At the WC level, monoclinic RuIr$_{2}$Co (C2/m, #12) ((001)-plane biaxial strain: +1.6%) shows a net moment of 0.35 μB/atom.

At the SevenNet-0+D3(BJ) (machine-learned potential) level, PbLaScO4 (I4mm) (remark: without LO-TO splitting) shows a top optical phonon of 549 cm-1.

At the DFT-PBE level, trigonal CoAu$_{2}$InSb (P3m1, #156) shows an energy of formation of 0.16 eV/atom.

According to MACE-MPA-0 (machine-learned potential), trigonal Ag$_{4}$AlGa$_{3}$O$_{8}$ (P$\bar{3}$m1, #164) has a volume of 12.3 Å³/atom.